Simulation summary

DFT (r2SCAN) gives the (11-20) surface of KTlCl2 in R3m (10.8 Å film) a surface energy per unit area of 0.20 J m-2. HSE03 predicts that the (001) AgSr<sub>4</sub> surface in I4/m (8.1 Å film) (remark: doubtful: it includes the strain energy of another functional's geometry) has a surface energy per unit area of 0.43 J m-2. vdW-DF-C09 predicts that the (11-20) BiLa<sub>3</sub>S<sub>2</sub> surface in P-3m1 (6.4 Å film) (remark: doubtful: it includes the strain energy of another functional's geometry) has a surface energy per unit area of 1.18 J m-2. DFT (PBEsol) gives the (100) surface of LaPtGa3 in I4mm (4.3 Å film) a surface energy per unit area of 1.28 J m-2. DFT-LDA predicts that the (100) ordered Mg<sub>0.4</sub>Cd<sub>0.2</sub>Zn<sub>0.4</sub>Te surface in I-4m2 (8.9 Å film) (remark: doubtful: it includes the strain energy of another functional's geometry) has a surface energy per unit area of 0.38 J m-2. DFT (r2SCAN) predicts that the (11-20) ZnNiIrBa surface in R3m (6.4 Å film) (remark: doubtful: the cells may differ in a second way, such as a distortion that only some of them made, so their differences needn't come from the stated change) has a surface energy per unit area of 1.07 J m-2. DFT (r2SCAN) predicts that the (100) Cu<sub>3</sub>Ag<sub>2</sub> surface in P4/mmm (4.2 Å film) has a surface energy per unit area of 1.41 J m-2. DFT (PBEsol) predicts that the (001) CmAs surface in Fm-3m (14.5 Å film) has a surface energy per unit area of 0.78 J m-2. SG4 predicts that the (10-10) surface of Hf3IrAu2Al3 in P-62m (17.3 Å film) (remark: doubtful: it includes the strain energy of another functional's geometry) has a surface energy per unit area of 2.14 J m-2. vdW-DF2 gives the (110) BNbO<sub>4</sub> surface in F-43m (5.4 Å film) (remark: doubtful: it includes the strain energy of another functional's geometry) a surface energy per unit area of 1.99 J m-2. r²SCAN+SOC predicts that the (100) surface of Ni6SnTe2 in I4mm (7.5 Å film) (remark: doubtful: it includes the strain energy of another functional's geometry) has a surface energy per unit area of 1.16 J m-2. DFT (r2SCAN) gives the (100) B<sub>3</sub>N<sub>2</sub>As surface in I-4m2 (5.7 Å film) a surface energy per unit area of 0.66 J m-2. DFT (PBEsol) gives the (11-20) CuLaMgP<sub>2</sub> surface in P3m1 (6.2 Å film) a surface energy per unit area of 1.06 J m-2. HISS gives the (100) SnCa<sub>2</sub>Te<sub>3</sub> surface in Immm (8.9 Å film) (remark: doubtful: it includes the strain energy of another functional's geometry) a surface energy per unit area of 0.46 J m-2. DFT (r2SCAN) predicts that the (10-11) Ti<sub>2</sub>Se<sub>3</sub> surface in R-3c (5.2 Å film) has a surface energy per unit area of 0.48 J m-2. rev-vdW-DF2 predicts that the (001) Sn<sub>2</sub>AuPd<sub>8</sub> surface in Immm (17.9 Å film) (remark: doubtful: it includes the strain energy of another functional's geometry) has a surface energy per unit area of 1.52 J m-2. DFT (PBEsol) predicts that the (001) Cu<sub>3</sub>Ni surface in Pmmn (4.3 Å film) has a surface energy per unit area of 1.83 J m-2. SevenNet-l3i5 (machine-learned potential) predicts that the (010) BeGeN<sub>2</sub> surface in Pna2<sub>1</sub> (11.8 Å film) has a surface energy per unit area of 1.96 J m-2. DFT-LDA predicts that the (010) Ni<sub>5</sub>Mn surface in Cmmm (15.7 Å film) (remark: doubtful: it includes the strain energy of another functional's geometry) has a surface energy per unit area of 3.05 J m-2. DFT (r2SCAN) gives the (11-20) surface of LaPdAuAg in R3m (9.2 Å film) a surface energy per unit area of 1.04 J m-2. DFT-LDA predicts that the (100) TiCuGe surface in I4/mmm (10.8 Å film) has a surface energy per unit area of 2.44 J m-2. DFT (PBEsol) gives the (010) surface of CrGa2Sb2 in Ibam (5.8 Å film) a surface energy per unit area of 0.36 J m-2. DFT (PBEsol) predicts that the (100) ordered PbSe<sub>0.5</sub>Te<sub>0.5</sub> surface in Pmn2<sub>1</sub> (11.1 Å film) has a surface energy per unit area of 0.39 J m-2. PET-OMat-S (machine-learned potential) predicts that the (100) MnScGe surface in P4/nmm (9.5 Å film) has a surface energy per unit area of 1.60 J m-2.